Formula; Case; Theory; Remark; Arrhenius activation energy of the surface reaction starting from the adsorbed state at 400 °C [eV]; log10 of the frequency factor for reaction of the adsorbed molecule in s⁻¹ at 400 °C; log10 k_fwd (k_fwd in s⁻¹, adsorbed reactant) at 400 °C; log k_b (base 10, backward reaction, s⁻¹) at 400 °C; log10 of the reactive sticking coefficient at 400 °C
a-SiO2 with an OH site density of 4.1 sites/nm²; "reaction O-H* + MoO2Cl2 → O-MoO2Cl* + HCl at a full inhibitor layer of pivalic acid (bound by tBuCOOH + OH* → C5H9O2* + H2O; 2.8 per nm²), less one molecule per cell,, 10 Pa gas pressure, 1.45 nm² cell"; transition-state theory on r²SCAN+rVV10; "not checked against measurements; one patch of a glass that a learned potential made; the slab has a lower form; with estimated vibrations"; 0.69; 13.2; 8.1; 10.9; -5.2